Zr2WTi2C5 (zirconium tungsten titanium carbide) (R-3m, rhombohedral), ordered R-3m structure with 25% unlike-atom pairs by GGA-PBEsol => formation energy -0.72 eV per atom